CaRuSn (P4/nmm) / r²SCAN / DOS at E_F with SOC: 0.31 per eV per atom
Cm₂Zr₂O₇ (Fd3̄m) / r²SCAN / largest local spin moment inside an integration sphere: 6.37 μ_B / splitting between spin-up and spin-down bands averaged over the top 1 eV of filled states: 0.067 eV / average spin splitting in the lowest 1 eV of unoccupied states: 0.032 eV / E(best non-AM order) − E(best AM order): -0.2 meV per magnetic atom
LaRu2Zn3 (P6/mmm), 99Ru Mössbauer spectrum / r²SCAN / Ru isomer shift relative to Ru metal: -0.43 mm/s / quadrupolar coupling constant at the Ru nucleus: -0.42 mm/s / V_zz at the Ru nucleus: -5.37 ×10²¹ V/m² / electric field gradient asymmetry η at the ruthenium nucleus: 0.00
La2YZrO (P4/mmm) / r2SCAN+rVV10 / imaginary part of the interband dielectric function at 3 eV: 9.6 / imaginary part of the interband dielectric function at 5 eV: 5.0
MnZr₄Te₈ (C2/m) / r2SCAN+rVV10 / magnetization M: 0.0 μB/atom
PrAlH₆ (R3̄m) / r²SCAN / ⟨V_Bader⟩(Pr): 18.5 Å³ / ⟨V_Bader⟩(Al): 4.4 Å³ / ⟨V_Bader⟩(H): 8.7 Å³
Mg₂SnVO₆ (P1) / r2SCAN+U / elastic stiffness C45: 4.9 GPa / elastic stiffness C46: -2.0 GPa / elastic stiffness C56: 6.2 GPa
RbTlHg2Se4 (I222) / r2SCAN+rVV10 / computed smallest direct band-gap energy E_g,dir: 1.56 eV / bandgap calculated with spin–orbit coupling (SOC): 1.40 eV